Zn/Hf co-substituted wurtzite AlN with cation-site fractions of 16.7% Zn and 16.7% Hf, uniform switching path through layered-hexagonal, (0001) film, ε_biax = +2%, one quasirandom Al32Zn8Hf8N48 cell by DFT-PBEsol (remark: not checked against measurements) → ferroelectric switching barrier 170.4 meV per formula unit, reaction energy of polarization switching, E_final − E_initial, without dopant rearrangement -7.3 meV per formula unit, ½ΔP on switching, c-axis component 107.3 μC/cm2
polar Pca2₁ phase of ZrO2 with 6.25 cat.% In and compensating vacancies on 1.56% of O sites, -2% biaxially strained (111) film, disorder represented by a single Zr30In2O63 SQS, concerted polarization flip along the tetragonal pathway by DFT-PBEsol (remark: not checked against measurements) → ferroelectric switching barrier 24.3 meV per formula unit, reaction energy of polarization switching, E_final − E_initial, without dopant rearrangement 6.5 meV per formula unit, ½ΔP on switching, c-axis component 52.7 μC/cm2
polar Pca2₁ phase of HfO2 with 12.5 cat.% Gd and compensating vacancies on 3.12% of O sites, 0% biaxially strained (111) film, disorder represented by a single Hf28Gd4O62 SQS, concerted polarization flip along the tetragonal pathway by DFT-PBEsol (remark: not checked against measurements; the tetragonal structure is distorted) → ferroelectric switching barrier 40.9 meV per formula unit, reaction energy of polarization switching, E_final − E_initial, without dopant rearrangement 37.0 meV per formula unit, ½ΔP on switching, c-axis component 37.5 μC/cm2
Ti-substituted Pca2₁ HfO2, 12.5% of cation sites, (111) epitaxial film, -2% biaxial strain, alloy modeled by one Hf28Ti4O64 SQS, polarization reversal of 32 formula units along the lowest path found without constraints by DFT (LDA) (remark: not checked against measurements) → ferroelectric switching barrier 20.7 meV per formula unit
polar orthorhombic (Pca21) HfO2 with uncompensated vacancies on 3.12% of the O sites, (001) film at -2% biaxial strain, Hf32O62 cell, uniform polarization reversal through the tetragonal structure by HSE06 on r2SCAN+rVV10 geometries (remark: not checked against measurements) → ferroelectric switching barrier 73.6 meV per formula unit
polar orthorhombic HfO2 (space group Pca2_1) with 6.25% of the cations replaced by Sr and 12.5% by Nb, zero stress, one Hf26Nb4Sr2O64 SQS supercell, coherent switching path through the t-phase by HSE06 on r2SCAN+rVV10 geometries (remark: not checked against measurements; the tetragonal structure is distorted) → ferroelectric switching barrier 42.9 meV per formula unit
polar Pca2₁ phase of Hf0.5Zr0.5O2 with 12.5 cat.% Y and compensating vacancies on 3.12% of O sites, (001)-oriented film at -2% epitaxial strain, biaxial, one Hf14Zr14Y4O62 special quasirandom structure, uniform switching through the Pbcm phase, oxygen ions passing through the cation planes by HSE06 on r2SCAN+rVV10 geometries (remark: not checked against measurements) → ferroelectric switching barrier 169.9 meV per formula unit
polar orthorhombic HfO2 (space group Pca2_1) with 6.25% of the cations replaced by Y and 6.25% by Nb, 0% biaxially strained (001) film, disorder represented by a single Hf28Y2Nb2O64 SQS, concerted polarization flip, polar and spacer layers exchanging roles by DFT (LDA) (remark: not checked against measurements) → ferroelectric switching barrier 63.6 meV per formula unit, reaction energy of polarization switching, E_final − E_initial, without dopant rearrangement -1.4 meV per formula unit, ½ΔP on switching, c-axis component 56.5 μC/cm2
Mg/Ti co-substituted wurtzite GaN with cation-site fractions of 8.33% Mg and 8.33% Ti, uniform switching path through layered-hexagonal, (0001) film, ε_biax = -2%, one quasirandom Ga40Mg4Ti4N48 cell by DFT-r2SCAN (remark: not checked against measurements) → ferroelectric switching barrier 563.0 meV per formula unit, reaction energy of polarization switching, E_final − E_initial, without dopant rearrangement 3.3 meV per formula unit, ½ΔP on switching, c-axis component 138.7 μC/cm2
polar Pca2₁ phase of Hf0.5Zr0.5O2 with 6.25 cat.% Ba and compensating vacancies on 3.12% of O sites, (001) epitaxial film, -2% biaxial strain, alloy modeled by one Hf15Zr15Ba2O62 SQS, polarization reversal of 32 formula units along the lowest path found without constraints by DFT-r2SCAN (remark: not checked against measurements; the path passes a structure below both polar states) → ferroelectric switching barrier 11.8 meV per formula unit
polar orthorhombic (Pca21) Hf0.5Zr0.5O2 with Gd on 6.25% of the cation sites and compensating vacancies on 1.56% of the O sites, (001) film at +2% biaxial strain, one quasi-random Hf15Zr15Gd2O63 cell, uniform polarization reversal with oxygen crossing the cation planes, through Pbcm by DFT (LDA) (remark: not checked against measurements) → ferroelectric switching barrier 140.3 meV per formula unit, reaction energy of polarization switching, E_final − E_initial, without dopant rearrangement 4.2 meV per formula unit, ½ΔP on switching, c-axis component 67.0 μC/cm2
polar orthorhombic (Pca21) HfO2 with N on 1.56% of the anion sites and H on 1.56% of the anion sites, stress-free, Hf32O62NH cell, uniform polarization reversal through the tetragonal structure by DFT-PBEsol (remark: not checked against measurements) → ferroelectric switching barrier 76.1 meV per formula unit, reaction energy of polarization switching, E_final − E_initial, without dopant rearrangement 3.0 meV per formula unit, ½ΔP on switching, c-axis component 53.1 μC/cm2
polar Pca2₁ phase of Hf0.5Zr0.5O2 with 12.5 cat.% Sc and compensating vacancies on 3.12% of O sites, +2% biaxially strained (111) film, disorder represented by a single Hf14Zr14Sc4O62 SQS, concerted polarization flip, polar and spacer layers exchanging roles by HSE06 on r2SCAN+rVV10 geometries (remark: not checked against measurements; the polar phase is strongly distorted) → ferroelectric switching barrier 21.9 meV per formula unit
polar orthorhombic (Pca21) HfO2 with Ce on 6.25% of the cation sites, (001) film at +1% biaxial strain, one quasi-random Hf30Ce2O64 cell, lowest unconstrained path found for polarization reversal in 32 formula units by DFT (LDA) (remark: not checked against measurements; its saddle is one of uniform reversal) → ferroelectric switching barrier 38.4 meV per formula unit
polar Pca2₁ phase of Hf0.5Zr0.5O2 with 6.25 cat.% Ca and compensating vacancies on 3.12% of O sites, (111)-oriented film at 0% epitaxial strain, biaxial, one Hf15Zr15Ca2O62 special quasirandom structure, uniform switching through the Pbcm phase, oxygen ions passing through the cation planes by HSE06 on r2SCAN+rVV10 geometries (remark: not checked against measurements) → ferroelectric switching barrier 167.7 meV per formula unit
polar Pca2₁ phase of Hf0.25Zr0.75O2 with 6.25 cat.% Mg and compensating vacancies on 3.12% of O sites, no applied stress, Zr23Hf7Mg2O62 quasirandom supercell (one configuration), homogeneous reversal via polar-spacer layer interchange by DFT-r2SCAN (remark: not checked against measurements) → ferroelectric switching barrier 45.3 meV per formula unit, reaction energy of polarization switching, E_final − E_initial, without dopant rearrangement 35.6 meV per formula unit, ½ΔP on switching, c-axis component 43.2 μC/cm2
Ca/Hf co-substituted wurtzite GaN with cation-site fractions of 16.7% Ca and 16.7% Hf, uniform switching path through layered-hexagonal, (0001) film, ε_biax = -2%, one quasirandom Ga32Ca8Hf8N48 cell by DFT-PBEsol (remark: not checked against measurements) → ferroelectric switching barrier 395.0 meV per formula unit, reaction energy of polarization switching, E_final − E_initial, without dopant rearrangement -1.6 meV per formula unit, ½ΔP on switching, c-axis component 124.2 μC/cm2
wurtzite Zn0.67Mg0.33O with Sr on 16.7% of the cation sites, stress-free, one quasi-random Zn24Mg16Sr8O48 cell, uniform polarization reversal through the layered hexagonal structure by DFT (LDA) (remark: not checked against measurements) → ferroelectric switching barrier 62.6 meV per formula unit, reaction energy of polarization switching, E_final − E_initial, without dopant rearrangement -5.5 meV per formula unit, ½ΔP on switching, c-axis component 73.3 μC/cm2
polar Pca2₁ phase of HfO2 with 6.25 cat.% Gd and compensating vacancies on 1.56% of O sites, (001)-oriented film at -1% epitaxial strain, biaxial, one Hf30Gd2O63 special quasirandom structure, uniform switching through the Pbcm phase, oxygen ions passing through the cation planes by DFT (LDA) (remark: not checked against measurements) → ferroelectric switching barrier 157.0 meV per formula unit, reaction energy of polarization switching, E_final − E_initial, without dopant rearrangement 2.9 meV per formula unit, ½ΔP on switching, c-axis component 66.8 μC/cm2
yttrium-substituted HfO2 in the ferroelectric o-phase (Pca21) with a cation doping level of 6.25%, a compensating vacancy concentration of 1.56% of O sites and sequential dopant filling of adjacent (001) cation layers, zero stress, Hf30Y2O63 supercell, homogeneous switching with the polar and spacer layers exchanging roles by HSE06 on r2SCAN+rVV10 geometries (remark: not checked against measurements; may be too low, as this method's own top may lie elsewhere; another path to the same state is lower) → ferroelectric switching barrier 51.3 meV per formula unit
Pca2₁ ZrO2, (101)-oriented film under 0% epitaxial (biaxial) strain, coherent switching in which polar and spacer layers interchange by DFT-r2SCAN (remark: not checked against measurements; another path to the same state is lower) → ferroelectric switching barrier 57.3 meV per formula unit
wurtzite ZnO alloyed with Be at 25% of the cation sites, uniform switching path through layered-hexagonal, (0001) film, ε_biax = -1%, one quasirandom Zn36Be12O48 cell by DFT-r2SCAN (remark: not checked against measurements) → ferroelectric switching barrier 250.2 meV per formula unit, reaction energy of polarization switching, E_final − E_initial, without dopant rearrangement -3.2 meV per formula unit, ½ΔP on switching, c-axis component 95.9 μC/cm2
ZrO2:(Y,H) in the polar Pca2₁ phase, 3.12% cation-site Y and 1.56% anion-site H, cell relaxed to zero stress, single Zr31YO63H SQS, lowest-energy polarization inversion path found with no imposed uniformity, 32 f.u. by DFT-r2SCAN (remark: not checked against measurements; its saddle is one of uniform reversal) → ferroelectric switching barrier 37.7 meV per formula unit
Ca/Ti co-substituted wurtzite AlN with cation-site fractions of 16.7% Ca and 16.7% Ti, (0001) epitaxial film, -3% biaxial strain, alloy modeled by one Al32Ca8Ti8N48 SQS, polarization reversal of 48 formula units along the lowest path found without constraints by DFT-PBEsol (remark: not checked against measurements) → ferroelectric switching barrier 59.0 meV per formula unit
polar orthorhombic (Pca21) Hf0.5Zr0.5O2 with Mg on 6.25% of the cation sites and compensating vacancies on 3.12% of the O sites, (001) film at 0% biaxial strain, one quasi-random Hf15Zr15Mg2O62 cell, uniform polarization reversal with the polar and spacer layers swapping roles by DFT-r2SCAN (remark: not checked against measurements) → ferroelectric switching barrier 51.2 meV per formula unit, reaction energy of polarization switching, E_final − E_initial, without dopant rearrangement 38.4 meV per formula unit, ½ΔP on switching, c-axis component 43.6 μC/cm2
polar Pca2₁ phase of Hf0.5Zr0.5O2 with 3.12 cat.% Ba and compensating vacancies on 1.56% of O sites, 0% biaxially strained (001) film, disorder represented by a single Zr16Hf15BaO63 SQS, concerted polarization flip along the tetragonal pathway by DFT-PBEsol (remark: not checked against measurements; the tetragonal structure is no minimum here, so the path may pass by others) → ferroelectric switching barrier 64.1 meV per formula unit, reaction energy of polarization switching, E_final − E_initial, without dopant rearrangement 44.7 meV per formula unit, ½ΔP on switching, c-axis component 47.9 μC/cm2
Zn/Mo co-substituted wurtzite GaN with cation-site fractions of 25% Zn and 8.33% Mo, fully relaxed, one Ga32Zn12Mo4N48 SQS, uniform switching through the layered hexagonal (P6_3/mmc) structure by r2SCAN+rVV10 (remark: not checked against measurements; an electronic state is unsure; a structure has almost no gap, so the k-mesh may be too coarse; a structure wasn't relaxed in its final electronic state) → ferroelectric switching barrier 327.9 meV per formula unit, reaction energy of polarization switching, E_final − E_initial, without dopant rearrangement 16.2 meV per formula unit
polar Pca2₁ phase of HfO2 with 6.25 cat.% La and compensating vacancies on 1.56% of O sites, (111) epitaxial film, +2% biaxial strain, alloy modeled by one Hf30La2O63 SQS, polarization reversal of 32 formula units along the lowest path found without constraints by DFT-r2SCAN (remark: not checked against measurements) → ferroelectric switching barrier 38.2 meV per formula unit
wurtzite ZnO with Li on 4.17% of the cation sites and Al on 4.17% of the cation sites, stress-free, one quasi-random Zn44Li2Al2O48 cell, lowest unconstrained path found for polarization reversal in 48 formula units by DFT (LDA) (remark: not checked against measurements) → ferroelectric switching barrier 61.2 meV per formula unit
wurtzite ZnO alloyed with Mn at 25% of the cation sites, fully relaxed, one Zn36Mn12O48 SQS, uniform switching through the layered hexagonal (P6_3/mmc) structure by HSE06 on r2SCAN+rVV10 geometries (remark: not checked against measurements; an electronic state is unsure; a structure has almost no gap, so the k-mesh may be too coarse) → ferroelectric switching barrier 101.9 meV per formula unit
polar Pca2₁ phase of ZrO2 with 6.25 cat.% Ga and compensating vacancies on 1.56% of O sites, (111)-oriented film at +1% epitaxial strain, biaxial, one Zr30Ga2O63 special quasirandom structure, uniform switching through the Pbcm phase, oxygen ions passing through the cation planes by r2SCAN+rVV10 (remark: not checked against measurements) → ferroelectric switching barrier 138.0 meV per formula unit, reaction energy of polarization switching, E_final − E_initial, without dopant rearrangement 12.3 meV per formula unit, ½ΔP on switching, c-axis component 73.1 μC/cm2, out-of-plane component of the spontaneous polarization (Ps) 42.1 μC/cm2
S-substituted polar orthorhombic HfO2 (Pca2_1) with S on 1.56% of the anion sites, mechanically free, Hf32O63S cell, lowest of the unconstrained pathways found for reversing the polarization of 32 formula units by r2SCAN+rVV10 (remark: not checked against measurements) → ferroelectric switching barrier 47.9 meV per formula unit